Calculated properties

DFT (PBEsol) run on LuCuO₂ (P6₃/mmc), hafnium on the lutetium site (Hf(Lu)), substituted fraction x = 1/8 (remark: doubtful: the cell's symmetry or starting geometry may have kept it from a lower structure) finished: ΔE_sub = 1.89 eV
r2SCAN+rVV10 run on Mo3Al2C (P4132), Zn substituting for Al, 1 in 16 (remark: doubtful: the cells may differ in a second way, such as a distortion that only some of them made, so their differences needn't come from the stated change) finished: ΔE_sub = 0.08 eV